Simulation summary

We ran HISS on N substituting for O in BaSrHfNbO6 in F-43m (1 in 24) and found that its near-Fermi-level density of states (DOS, window half-width ≈ 0.4 eV) is 0.183 states/eV per atom.

We ran DFT-HSE06 on Pt5Au in P4/mmm and found that its near-Fermi-level density of states (DOS, window half-width ≈ 0.4 eV) is 0.931 states/eV per atom.

When tetragonal SrCuO2 is calculated with DFT-r2SCAN, the near-Fermi-level density of states (DOS, window half-width ≈ 0.4 eV) is 0.182 states/eV per atom.

We ran DFT-PBEsol on a neutral Ni antisite on the Ru site (Ni_Ru) in RuNi6Cu in P4/mmm (supercell size: 32 atoms) and found that its near-Fermi-level density of states (DOS, window half-width ≈ 0.4 eV) is 1.518 states/eV per atom, its spin polarisation near the Fermi level is -21.05 %, its net spin magnetization integrated over the cell is 9.376 μB and its maximum local spin moment is 0.661 μB.

When Si2C in Cm is calculated with DFT (LDA), the near-Fermi-level density of states (DOS, window half-width ≈ 0.4 eV) is 0.121 states/eV per atom.

When BaNiSn in P213 is calculated with DFT-HSE06, the near-Fermi-level density of states (DOS, window half-width ≈ 0.4 eV) is 0.281 states/eV per atom.

We ran DFT-PBEsol on SrAg2Zn in R3m and found that its near-Fermi-level density of states (DOS, window half-width ≈ 0.4 eV) is 0.424 states/eV per atom.

When neutral interstitial N (N_i) in Ca2MnPt4Ga3 in P-4m2 (supercell size: 30 atoms) is calculated with DFT-PBEsol, the near-Fermi-level density of states (DOS, window half-width ≈ 0.4 eV) is 0.466 states/eV per atom, the spin polarisation near the Fermi level is -6.69 % and the net spin magnetization integrated over the cell is 10.87 μB.

We ran DFT-HSE06 on SmCu2Si2 in C2/m and found that its near-Fermi-level density of states (DOS, window half-width ≈ 0.4 eV) is 0.287 states/eV per atom and its maximum local spin moment is 5.134 μB.

We ran DFT-HSE06 on a neutral Zr antisite on the Al site (Zr_Al) in Zr6Al2P in P31m (supercell size: 54 atoms) and found that its near-Fermi-level density of states (DOS, window half-width ≈ 0.4 eV) is 0.598 states/eV per atom.

We ran DFT-PBEsol on Ti3NbPt12 in P4/mmm and found that its near-Fermi-level density of states (DOS, window half-width ≈ 0.4 eV) is 0.988 states/eV per atom.

When a neutral S vacancy (Vac_S) (next to 2 Mo and 1 V) in VMo2TaS8 in Pmm2 (supercell size: 24 atoms) is calculated with BEEF-vdW, the near-Fermi-level density of states (DOS, window half-width ≈ 0.4 eV) is 0.479 states/eV per atom.

We ran TASK on a Se substitutional on S (Se_S) (site 3 of 7) in TaW3S7Te in P3m1 (1/28 substitution) and found that its near-Fermi-level density of states (DOS, window half-width ≈ 0.4 eV) is 0.191 states/eV per atom.

We ran DFT-PBEsol on Si substituting for In in CsCl-type RhIn in Pm-3m (6.25% Si) and found that its near-Fermi-level density of states (DOS, window half-width ≈ 0.4 eV) is 0.532 states/eV per atom.

We ran DFT-r2SCAN on Zr6RhSb2 in P31m and found that its near-Fermi-level density of states (DOS, window half-width ≈ 0.4 eV) is 0.747 states/eV per atom.

When MoReS3Te in Pmn21 is calculated with MS-B86bl, the near-Fermi-level density of states (DOS, window half-width ≈ 0.4 eV) is 0.580 states/eV per atom.